Relaxed structures from a DFT study of Mn on Si's site at the Lomer edge dislocation in Si (Fd-3m)

They can include metastable forms and reference structures, such as a clean host or a free molecule. Learned potentials proposed many of the starting structures, and made any amorphous part.

The defect in the dipole's cell (MnSi559, net moment 3.5 μB), relaxed in r2SCAN:
560
Lattice="19.118 -19.3038 -1.9265 19.1181 19.3038 1.9234 0 0 15.3992" pbc="T T T"
Si 29.314 -4.665 -0.067
Si 19.205 -17.248 -0.001
Si 21.218 -15.865 -0.001
Si 17.402 -15.83 0.005
Si 15.894 -11.682 -0.002
Si 19.63 -11.737 -0.001
Si 23.467 -11.735 -0.001
Si 12.126 -11.559 -0.001
Si 25.444 -10.374 -0.001
Si 10.195 -10.293 0
Si 14.05 -10.294 0
Si 17.782 -10.319 -0.002
Si 21.551 -10.343 -0.002
Si 8.271 -6.472 0
Si 12.111 -6.472 -0.001
Si 15.821 -6.309 -0.001
Si 19.526 -6.192 -0.002
Si 23.396 -6.162 -0.004
Si 27.339 -6.057 -0.003
Si 31.287 -6.059 -0.001
Si 10.192 -5.237 0
Si 6.49 -5.021 0
Si 13.895 -5.021 -0.001
Si 17.574 -4.812 -0.002
Si 21.39 -4.803 -0.005
Si 25.283 -4.731 -0.019
Si 33.343 -4.732 -0.018
Si 9.001 -1.243 0
Si 11.381 -1.243 0
Si 5.415 -0.763 0.001
Si 14.966 -0.761 -0.001
Si 1.551 -0.706 0.001
Si 18.835 -0.705 -0.001
Si 22.706 -0.66 -0.005
Si 35.921 -0.66 -0.005
Si 26.593 -0.519 -0.025
Si 32.037 -0.519 -0.023
Si 29.315 -3.108 1.84
Si 18.847 -18.593 1.923
Si 17.587 -14.48 1.928
Si 21.396 -14.496 1.924
Si 19.535 -13.102 1.926
Si 23.394 -13.135 1.925
Si 15.825 -12.995 1.923
Si 10.192 -9.013 1.924
Si 14.048 -9.01 1.924
Si 17.781 -8.983 1.923
Si 21.552 -8.952 1.922
Si 25.442 -8.942 1.927
Si 29.312 -8.926 1.92
Si 8.261 -7.746 1.925
Si 12.125 -7.746 1.925
Si 15.893 -7.621 1.924
Si 19.626 -7.56 1.923
Si 23.468 -7.566 1.92
Si 27.363 -7.496 1.922
Si 10.191 -3.991 1.925
Si 6.582 -3.72 1.925
Si 13.8 -3.72 1.924
Si 17.382 -3.455 1.922
Si 21.212 -3.431 1.92
Si 25.162 -3.34 1.912
Si 33.465 -3.342 1.913
Si 8.503 -2.476 1.925
Si 11.879 -2.476 1.925
Si 4.986 -2.096 1.925
Si 15.397 -2.094 1.923
Si 19.196 -2.049 1.923
Si 23.056 -2.016 1.918
Si 35.571 -2.017 1.917
Si 27.048 -1.881 1.888
Si 31.581 -1.881 1.888
Si 7.939 1.897 1.925
Si 12.444 1.897 1.925
Si 3.941 2.023 1.926
Si 16.444 2.023 1.925
Si 20.302 2.055 1.924
Si 24.084 2.112 1.932
Si 34.544 2.114 1.931
Si 27.628 2.468 1.911
Si 31.002 2.469 1.911
Si 10.191 3.113 1.925
Si 6.044 3.345 1.925
Si 14.34 3.344 1.925
Si 18.288 3.437 1.926
Si 22.109 3.472 1.932
Si 25.707 3.716 1.922
Si 32.924 3.717 1.92
Si 29.315 3.987 1.921
Si 8.256 7.483 1.925
Si 12.131 7.482 1.925
Si 16.038 7.567 1.926
Si 19.876 7.564 1.925
Si 23.612 7.62 1.923
Si 27.379 7.744 1.923
Si 10.193 8.924 1.924
Si 14.061 8.929 1.926
Si 17.954 8.958 1.925
Si 21.724 8.983 1.924
Si 25.457 9.009 1.924
Si 23.681 12.994 1.924
Si 16.111 13.14 1.923
Si 19.978 13.109 1.925
Si 18.116 14.499 1.922
Si 21.93 14.489 1.923
Si 19.198 -17.251 3.848
Si 21.213 -15.868 3.847
Si 17.389 -15.842 3.848
Si 15.893 -11.682 3.848
Si 19.633 -11.734 3.848
Si 12.125 -11.559 3.849
Si 10.195 -10.292 3.85
Si 14.05 -10.294 3.849
Si 17.782 -10.319 3.848
Si 21.553 -10.341 3.848
Si 8.271 -6.472 3.85
Si 12.112 -6.471 3.849
Si 15.823 -6.308 3.848
Si 19.53 -6.191 3.847
Si 23.399 -6.162 3.845
Si 27.352 -6.031 3.836
Si 31.275 -6.032 3.837
Si 10.192 -5.236 3.85
Si 13.896 -5.021 3.849
Si 17.578 -4.812 3.848
Si 21.396 -4.802 3.846
Si 25.29 -4.733 3.841
Si 33.336 -4.735 3.842
Si 29.313 -4.563 3.813
Si 9 -1.242 3.849
Si 5.41 -0.764 3.85
Si 14.971 -0.763 3.849
Si 1.54 -0.708 3.849
Si 18.845 -0.707 3.848
Si 22.723 -0.667 3.845
Si 35.903 -0.668 3.845
Si 26.668 -0.551 3.835
Si 31.961 -0.552 3.835
Si 7.543 0.547 3.85
Si 12.838 0.547 3.849
Si 3.603 0.669 3.85
Si 16.782 0.669 3.849
Si 20.661 0.711 3.848
Si 24.533 0.767 3.845
Si 34.097 0.768 3.844
Si 28.124 1.242 3.842
Si 30.507 1.241 3.842
Si 25.61 5.018 3.846
Si 33.016 5.019 3.845
Si 29.314 5.232 3.846
Si 23.684 6.307 3.849
Si 27.395 6.47 3.848
Si 31.234 6.47 3.847
Si 17.954 10.35 3.849
Si 21.724 10.319 3.849
Si 25.455 10.293 3.848
Si 16.038 11.736 3.847
Si 19.88 11.741 3.849
Si 23.612 11.682 3.849
Si 12.144 11.807 3.849
Si 22.118 15.846 3.849
Si 18.293 15.87 3.847
Si 20.309 17.253 3.847
Si 23.467 -11.734 3.85
Si 25.445 -10.371 3.852
Si 6.488 -5.021 3.85
Si 11.381 -1.243 3.85
Si 10.193 4.574 3.85
Si 6.17 4.742 3.85
Si 14.216 4.741 3.851
Si 18.109 4.807 3.851
Si 21.92 4.822 3.854
Si 8.231 6.037 3.85
Si 12.155 6.036 3.851
Si 16.109 6.166 3.852
Si 19.972 6.2 3.853
Si 14.065 10.36 3.854
Si 18.847 -18.593 5.774
Si 17.586 -14.48 5.767
Si 21.394 -14.498 5.772
Si 19.534 -13.103 5.77
Si 23.392 -13.139 5.772
Si 15.825 -12.996 5.773
Si 10.192 -9.012 5.774
Si 14.048 -9.01 5.773
Si 17.783 -8.982 5.772
Si 21.554 -8.95 5.772
Si 25.451 -8.928 5.772
Si 29.312 -8.92 5.772
Si 8.261 -7.746 5.775
Si 12.125 -7.746 5.774
Si 15.894 -7.621 5.773
Si 19.628 -7.559 5.772
Si 23.471 -7.563 5.772
Si 27.379 -7.471 5.772
Si 10.191 -3.991 5.774
Si 6.581 -3.72 5.775
Si 13.8 -3.72 5.774
Si 17.385 -3.456 5.772
Si 21.216 -3.433 5.772
Si 25.167 -3.341 5.771
Si 33.461 -3.343 5.772
Si 29.315 -3.11 5.772
Si 8.503 -2.476 5.774
Si 11.879 -2.476 5.775
Si 4.984 -2.097 5.775
Si 15.399 -2.095 5.773
Si 19.199 -2.05 5.773
Si 23.06 -2.018 5.772
Si 35.566 -2.019 5.772
Si 27.06 -1.89 5.772
Si 31.568 -1.89 5.772
Si 7.938 1.896 5.774
Si 12.445 1.896 5.774
Si 3.938 2.022 5.774
Si 16.447 2.022 5.774
Si 20.308 2.052 5.773
Si 24.107 2.094 5.773
Si 34.521 2.096 5.771
Si 27.627 2.47 5.771
Si 31.002 2.47 5.772
Si 10.191 3.112 5.774
Si 6.043 3.344 5.774
Si 14.342 3.343 5.775
Si 18.293 3.434 5.774
Si 22.122 3.459 5.774
Si 25.708 3.718 5.773
Si 32.922 3.719 5.771
Si 29.315 3.987 5.772
Si 8.257 7.486 5.775
Si 12.13 7.485 5.775
Si 16.038 7.568 5.778
Si 19.873 7.568 5.774
Si 23.613 7.62 5.773
Si 27.38 7.744 5.772
Si 10.193 8.931 5.774
Si 14.06 8.932 5.779
Si 17.952 8.96 5.775
Si 21.724 8.983 5.774
Si 25.458 9.009 5.773
Si 23.679 12.995 5.774
Si 16.109 13.139 5.772
Si 19.974 13.11 5.774
Si 18.11 14.5 5.772
Si 21.926 14.489 5.773
Si 19.204 -17.248 7.697
Si 21.216 -15.867 7.697
Si 17.401 -15.831 7.69
Si 15.893 -11.683 7.697
Si 19.63 -11.737 7.696
Si 23.467 -11.735 7.693
Si 12.126 -11.56 7.698
Si 25.444 -10.371 7.692
Si 10.195 -10.293 7.699
Si 14.05 -10.295 7.698
Si 17.782 -10.32 7.697
Si 21.551 -10.343 7.696
Si 8.271 -6.472 7.699
Si 12.112 -6.472 7.699
Si 15.823 -6.308 7.698
Si 19.53 -6.191 7.697
Si 23.399 -6.162 7.699
Si 27.352 -6.031 7.708
Si 31.275 -6.032 7.709
Si 10.192 -5.237 7.699
Si 6.488 -5.021 7.7
Si 13.896 -5.021 7.699
Si 17.578 -4.812 7.698
Si 21.396 -4.802 7.698
Si 25.29 -4.733 7.702
Si 33.336 -4.735 7.703
Si 29.313 -4.563 7.731
Si 9 -1.243 7.699
Si 11.381 -1.243 7.699
Si 5.41 -0.764 7.699
Si 14.971 -0.763 7.698
Si 1.54 -0.709 7.7
Si 18.845 -0.708 7.698
Si 22.723 -0.667 7.699
Si 35.903 -0.668 7.698
Si 26.669 -0.551 7.709
Si 31.961 -0.551 7.709
Si 7.543 0.547 7.699
Si 12.839 0.547 7.699
Si 3.602 0.669 7.699
Si 16.782 0.669 7.699
Si 20.661 0.71 7.699
Si 24.533 0.767 7.701
Si 34.097 0.768 7.699
Si 28.124 1.242 7.701
Si 30.507 1.242 7.702
Si 10.192 4.573 7.699
Si 6.17 4.742 7.698
Si 14.216 4.741 7.699
Si 18.11 4.805 7.698
Si 21.92 4.821 7.693
Si 25.611 5.017 7.699
Si 33.016 5.018 7.697
Si 29.313 5.231 7.698
Si 8.231 6.037 7.698
Si 12.154 6.037 7.699
Si 16.112 6.163 7.699
Si 19.972 6.199 7.696
Si 23.684 6.307 7.698
Si 27.395 6.469 7.697
Si 31.234 6.469 7.696
Si 21.722 10.32 7.699
Si 25.454 10.294 7.698
Si 14.055 10.375 7.699
Si 17.952 10.351 7.699
Si 16.036 11.739 7.699
Si 19.877 11.743 7.699
Si 23.611 11.682 7.698
Si 12.128 11.832 7.699
Si 22.116 15.845 7.699
Si 18.29 15.869 7.699
Si 20.306 17.252 7.698
Si 18.858 -18.591 9.623
Si 17.586 -14.482 9.621
Si 21.396 -14.496 9.621
Si 19.534 -13.103 9.621
Si 23.395 -13.136 9.62
Si 15.825 -12.995 9.623
Si 10.192 -9.014 9.623
Si 14.048 -9.011 9.623
Si 17.781 -8.983 9.622
Si 21.551 -8.953 9.621
Si 25.441 -8.943 9.617
Si 29.312 -8.926 9.624
Si 8.261 -7.747 9.624
Si 12.125 -7.747 9.624
Si 15.893 -7.622 9.623
Si 19.625 -7.56 9.622
Si 23.467 -7.567 9.623
Si 27.362 -7.496 9.622
Si 10.191 -3.991 9.624
Si 6.582 -3.72 9.624
Si 13.8 -3.72 9.623
Si 17.382 -3.456 9.622
Si 21.212 -3.432 9.623
Si 25.162 -3.34 9.631
Si 33.465 -3.342 9.632
Si 8.503 -2.476 9.624
Si 11.879 -2.476 9.624
Si 4.986 -2.096 9.625
Si 15.397 -2.094 9.623
Si 19.196 -2.049 9.624
Si 23.056 -2.016 9.627
Si 35.571 -2.017 9.626
Si 7.939 1.897 9.623
Si 12.444 1.897 9.623
Si 3.941 2.023 9.623
Si 16.444 2.022 9.623
Si 20.303 2.054 9.622
Si 24.084 2.112 9.613
Si 34.543 2.113 9.612
Si 27.628 2.468 9.632
Si 31.001 2.468 9.633
Si 10.191 3.112 9.623
Si 6.044 3.344 9.623
Si 14.34 3.343 9.623
Si 18.289 3.435 9.623
Si 22.109 3.471 9.616
Si 25.707 3.716 9.624
Si 32.924 3.716 9.622
Si 29.315 3.987 9.624
Si 8.257 7.486 9.622
Si 12.13 7.485 9.623
Si 16.038 7.567 9.62
Si 19.876 7.564 9.622
Si 23.612 7.62 9.623
Si 27.379 7.744 9.622
Si 10.193 8.93 9.623
Si 14.06 8.931 9.619
Si 17.954 8.958 9.623
Si 21.724 8.983 9.623
Si 25.457 9.009 9.622
Si 23.679 12.995 9.623
Si 16.109 13.139 9.626
Si 19.974 13.11 9.624
Si 18.11 14.499 9.625
Si 21.926 14.489 9.624
Si 29.315 -3.108 9.704
Si 27.047 -1.88 9.656
Si 31.581 -1.881 9.656
Si 19.205 -17.247 11.548
Si 21.218 -15.865 11.547
Si 17.398 -15.834 11.547
Si 15.894 -11.682 11.547
Si 19.63 -11.737 11.547
Si 23.467 -11.736 11.546
Si 12.126 -11.56 11.548
Si 25.444 -10.374 11.545
Si 10.195 -10.293 11.549
Si 14.05 -10.294 11.548
Si 17.782 -10.319 11.547
Si 21.551 -10.344 11.547
Si 8.271 -6.473 11.549
Si 12.111 -6.473 11.548
Si 15.821 -6.309 11.547
Si 19.526 -6.192 11.546
Si 23.396 -6.162 11.547
Si 27.338 -6.058 11.546
Si 31.287 -6.058 11.547
Si 10.192 -5.237 11.549
Si 6.49 -5.022 11.549
Si 13.895 -5.021 11.548
Si 17.574 -4.812 11.548
Si 21.39 -4.803 11.549
Si 9.001 -1.243 11.548
Si 11.381 -1.243 11.549
Si 5.415 -0.763 11.549
Si 14.966 -0.762 11.547
Si 1.55 -0.706 11.549
Si 18.835 -0.705 11.547
Si 22.706 -0.66 11.549
Si 35.92 -0.66 11.548
Si 7.546 0.548 11.549
Si 12.836 0.548 11.548
Si 3.608 0.671 11.549
Si 16.776 0.671 11.548
Si 20.65 0.712 11.548
Si 24.502 0.794 11.533
Si 34.128 0.794 11.532
Si 10.193 4.574 11.547
Si 6.17 4.742 11.547
Si 14.216 4.741 11.548
Si 18.109 4.807 11.548
Si 21.921 4.82 11.547
Si 25.609 5.017 11.548
Si 33.017 5.018 11.547
Si 29.313 5.235 11.546
Si 8.231 6.037 11.547
Si 12.154 6.036 11.547
Si 16.109 6.166 11.547
Si 19.973 6.198 11.548
Si 23.683 6.307 11.548
Si 27.393 6.47 11.547
Si 31.235 6.47 11.546
Si 17.955 10.348 11.548
Si 21.723 10.319 11.548
Si 25.455 10.292 11.547
Si 14.065 10.36 11.544
Si 19.88 11.741 11.548
Si 23.612 11.681 11.548
Si 12.144 11.807 11.549
Si 22.118 15.846 11.548
Si 20.309 17.253 11.549
Si 25.282 -4.731 11.562
Si 29.312 -4.665 11.608
Si 33.343 -4.732 11.563
Si 26.593 -0.519 11.567
Si 32.036 -0.519 11.567
Si 28.119 1.222 11.552
Si 30.511 1.222 11.552
Si 16.039 11.735 11.55
Si 18.293 15.87 11.55
Si 18.858 -18.59 13.473
Si 17.586 -14.481 13.474
Si 21.396 -14.496 13.472
Si 19.534 -13.103 13.473
Si 23.394 -13.136 13.472
Si 15.825 -12.995 13.472
Si 10.192 -9.013 13.473
Si 14.048 -9.011 13.473
Si 17.782 -8.983 13.472
Si 21.551 -8.953 13.472
Si 25.442 -8.944 13.472
Si 29.312 -8.933 13.472
Si 8.261 -7.747 13.474
Si 12.125 -7.746 13.474
Si 15.893 -7.621 13.473
Si 19.626 -7.56 13.472
Si 23.468 -7.567 13.472
Si 27.364 -7.502 13.472
Si 10.191 -3.992 13.474
Si 6.587 -3.721 13.474
Si 13.795 -3.721 13.473
Si 17.368 -3.456 13.472
Si 21.178 -3.43 13.471
Si 25.104 -3.307 13.471
Si 33.524 -3.309 13.472
Mn 29.317 -2.954 13.471
Si 8.506 -2.476 13.474
Si 11.877 -2.476 13.474
Si 4.995 -2.095 13.475
Si 15.388 -2.093 13.473
Si 19.175 -2.049 13.473
Si 23.014 -2.023 13.472
Si 35.614 -2.024 13.472
Si 26.962 -1.861 13.471
Si 31.67 -1.86 13.472
Si 7.94 1.898 13.474
Si 12.444 1.897 13.473
Si 3.942 2.024 13.474
Si 16.443 2.023 13.473
Si 20.301 2.056 13.472
Si 24.089 2.108 13.472
Si 34.539 2.11 13.471
Si 27.632 2.47 13.471
Si 30.997 2.47 13.472
Si 10.191 3.113 13.473
Si 6.045 3.345 13.473
Si 14.34 3.344 13.474
Si 18.288 3.437 13.474
Si 22.113 3.468 13.474
Si 25.708 3.715 13.473
Si 32.922 3.715 13.471
Si 29.315 3.992 13.472
Si 8.256 7.482 13.473
Si 12.131 7.482 13.473
Si 16.038 7.566 13.473
Si 19.876 7.564 13.473
Si 23.612 7.62 13.473
Si 27.379 7.744 13.472
Si 10.193 8.924 13.473
Si 14.061 8.929 13.472
Si 17.954 8.958 13.474
Si 21.724 8.983 13.473
Si 25.457 9.009 13.473
Si 23.681 12.994 13.472
Si 16.111 13.139 13.475
Si 19.978 13.109 13.473
Si 18.116 14.499 13.476
Si 21.93 14.489 13.473
Si 7.546 0.548 15.399
Si 12.836 0.548 15.399
Si 3.609 0.671 15.4
Si 16.777 0.671 15.399
Si 20.65 0.713 15.398
Si 24.503 0.793 15.412
Si 34.128 0.795 15.411
Si 28.119 1.222 15.39
Si 30.512 1.222 15.391
Si 10.193 4.573 15.399
Si 6.17 4.742 15.399
Si 14.216 4.741 15.399
Si 18.109 4.807 15.399
Si 21.921 4.82 15.4
Si 25.609 5.017 15.396
Si 33.017 5.018 15.395
Si 29.313 5.235 15.397
Si 8.23 6.036 15.399
Si 12.155 6.036 15.399
Si 16.109 6.166 15.399
Si 19.973 6.198 15.4
Si 23.683 6.307 15.398
Si 27.393 6.47 15.398
Si 31.235 6.47 15.397
Si 17.955 10.348 15.399
Si 21.723 10.32 15.398
Si 25.455 10.293 15.398
Si 14.064 10.358 15.399
Si 16.038 11.735 15.399
Si 19.879 11.742 15.398
Si 23.612 11.682 15.398
Si 12.142 11.801 15.399
Si 22.133 15.845 15.398
Si 18.327 15.871 15.398
Si 20.33 17.254 15.398
